Calculated properties

DFT-PBEsol predicts that a (11-20)-oriented surface of hexagonal InMg2N (P6_3/mmc) (film 4.8 angstroms in thickness) has a density of states within about 0.2 eV of the Fermi level of 0.501 states/eV per atom.

DFT-PBEsol gives a (001)-oriented surface of orthorhombic CuHfPt2 (Pmmn) (film 9.6 angstroms in thickness) a density of states within about 0.2 eV of the Fermi level of 0.352 states/eV per atom.

DFT-PBEsol gives the (110) surface of La2PdGa (P4/mmm) (7.7 Å film) (remark: doubtful) a density of states within about 0.2 eV of the Fermi level of 0.896 states/eV per atom.

DFT-r2SCAN predicts that a (010)-oriented surface of monoclinic Al3CuY2 (Cm) (film 4.4 angstroms in thickness) (remark: doubtful) has a density of states within about 0.2 eV of the Fermi level of 0.666 states/eV per atom.

DFT-r2SCAN gives a slab cut parallel to the (10-10) plane of Al3Hf3Pd2Rh (approximately 12 Å thick, indexed in the unit cell of the ordered structure) a density of states within about 0.2 eV of the Fermi level of 0.672 states/eV per atom.

EV93 gives cubic MoPdTi2 (Fm-3m) a density of states within about 0.2 eV of the Fermi level of 0.468 states/eV per atom and a mean Fermi velocity of 3.739 10⁵ m/s.

DFT (LDA) predicts that a slab cut parallel to the (100) plane of GeSbTa (approximately 7 Å thick, indexed in the unit cell of the ordered structure) has a density of states within about 0.2 eV of the Fermi level of 0.794 states/eV per atom.

DFT-PBEsol predicts that a (110)-oriented surface of tetragonal CuTe4Y5 (I4/m) (film 6.7 angstroms in thickness) (remark: doubtful: the average over energy may be far from the value at the Fermi level itself, and can even change the other way) has a density of states within about 0.2 eV of the Fermi level of 0.783 states/eV per atom.

DFT-r2SCAN gives the (001) surface of Sc2GaSn3 (I41/amd) (22.6 Å film) a density of states within about 0.2 eV of the Fermi level of 0.513 states/eV per atom.

BEEF-vdW gives a (11-20)-oriented surface of hexagonal Mg2Pd3Sn3 (P6_3/mcm) (film 7.9 angstroms in thickness) (remark: doubtful) a density of states within about 0.2 eV of the Fermi level of 0.543 states/eV per atom.

r²SCAN-L gives hexagonal NiSn (P6_3/mmc) a density of states within about 0.2 eV of the Fermi level of 0.520 states/eV per atom and a mean Fermi velocity of 6.980 10⁵ m/s.

DFT-r2SCAN gives hexagonal CoGaY (P-62m) a density of states within about 0.2 eV of the Fermi level of 0.806 states/eV per atom.

DFT-PBEsol predicts that tetragonal AgBa4Mg3 (P4/mmm) has a density of states within about 0.2 eV of the Fermi level of 0.983 states/eV per atom, a shear modulus (Hill average) of 11.73 GPa, a Young's modulus (Hill average) of 29.35 GPa, an elastic constant C11 of 29.99 GPa, an elastic constant C12 of 13.40 GPa and an elastic constant C13 of 15.81 GPa.

DFT-HSE06 gives a (001)-oriented surface of monoclinic Ge3Si3Ta2W (C2) (film 19.8 angstroms in thickness) a density of states within about 0.2 eV of the Fermi level of 0.341 states/eV per atom.

OFR2 gives monoclinic Cu2La2O5 (C2/m) a density of states within about 0.2 eV of the Fermi level of 0.274 states/eV per atom.

rev-vdW-DF2 gives the (100) surface of D022 NbAl3 (I4/mmm) (7.6 Å film) a density of states within about 0.2 eV of the Fermi level of 0.622 states/eV per atom.